DFT results

[PW91] HfZrPtS6, isolated sheet (remark: doubtful: the cell and its end members may not have kept one structure): mixing enthalpy ΔH_mix with respect to HfPt2S6 and HfZr2S6 in the same 2D structure = 36.57 meV/atom